Compound & Symmetry & Case & Theory & Computed energy band gap [eV] \\
\hline
MoRu2Ni2 & I4mm & +3% shear strain between [001] and [110] & HSE06 & 0.00 \\
MgIrZn$_{2}$ & I4/mmm & - & r2SCAN & 0.00 \\